[LDA] cubic V6PtIn (Pm-3, no. 200): average DOS within approximately ±0.2 eV of the Fermi level = 1.407 states/eV per atom
[WC] hexagonal Au5Se (P-62m, no. 189): average DOS within approximately ±0.2 eV of the Fermi level = 0.186 states/eV per atom
[r2SCAN] tetragonal Lu3FeSb (P4/mmm, no. 123), with the lattice vectors of La3FeSb: average DOS within approximately ±0.2 eV of the Fermi level = 1.065 states/eV per atom
[PBEsol] GaAl5 (P-3m1): average DOS within approximately ±0.2 eV of the Fermi level = 0.390 states/eV per atom, free-carrier plasma energy averaged over all directions = 11.54 eV, in-plane Drude plasma frequency = 11.41 eV, intraband plasma energy for polarisation parallel to the c axis = 11.80 eV, product of resistivity and electron mean free path, averaged over directions = 5.462 10⁻¹⁶ Ω m², basal-plane ρλ = 5.523 10⁻¹⁶ Ω m²
[PBEsol] tetragonal CaZnSi (I4_1md, no. 109): average DOS within approximately ±0.2 eV of the Fermi level = 0.471 states/eV per atom, Hill-averaged shear modulus G_H = 38.08 GPa, VRH Young's modulus = 95.16 GPa, C11 = 96.71 GPa, C12 = 41.83 GPa, C13 = 37.29 GPa
[r2SCAN+rVV10] FeSi-type PdAl: average DOS within approximately ±0.2 eV of the Fermi level = 0.254 states/eV per atom
[r2SCAN+SOC] cubic MgAuPtAl (F-43m, no. 216), with the lattice vectors of MgRhPtAl: average DOS within approximately ±0.2 eV of the Fermi level = 0.259 states/eV per atom, mean Fermi velocity ⟨v_F⟩ = 11.78 10⁵ m/s
[LDA] InLuZn (P-62m) (remark: doubtful): average DOS within approximately ±0.2 eV of the Fermi level = 0.378 states/eV per atom
[optB86b-vdW] Zr2Ga (I4/mmm): average DOS within approximately ±0.2 eV of the Fermi level = 0.926 states/eV per atom, mean Fermi velocity ⟨v_F⟩ = 3.545 10⁵ m/s
[LDA] orthorhombic MgScZr2 (Pmm2, no. 25): average DOS within approximately ±0.2 eV of the Fermi level = 1.034 states/eV per atom, mean Fermi velocity ⟨v_F⟩ = 2.262 10⁵ m/s
[r2SCAN] monoclinic RuGe2 (C2/m, no. 12), under 10 GPa pressure (remark: doubtful: the average over energy may be far from the value at the Fermi level itself, and can even change the other way): average DOS within approximately ±0.2 eV of the Fermi level = 0.162 states/eV per atom
[MS0] tetragonal CoPd2Ni (P4/mmm, no. 123) (remark: doubtful: the cell isn't fully relaxed): average DOS within approximately ±0.2 eV of the Fermi level = 1.349 states/eV per atom, mean Fermi velocity ⟨v_F⟩ = 2.577 10⁵ m/s, spin polarisation near the Fermi level = -81.10 %, largest on-site spin moment = 2.217 Bohr magnetons
[LDA] hexagonal titanium diboride: average DOS within approximately ±0.2 eV of the Fermi level = 0.126 states/eV per atom
[r2SCAN] tetragonal ordered HgBr0.5I0.5 (P4_2cm, no. 101): average DOS within approximately ±0.2 eV of the Fermi level = 0.937 states/eV per atom
[r2SCAN] tetragonal InAuSb2 (P-4m2, no. 115): average DOS within approximately ±0.2 eV of the Fermi level = 0.464 states/eV per atom
[HSE06] tetragonal PdCu2In (P4/mmm, no. 123): average DOS within approximately ±0.2 eV of the Fermi level = 0.285 states/eV per atom, mean Fermi velocity ⟨v_F⟩ = 10.55 10⁵ m/s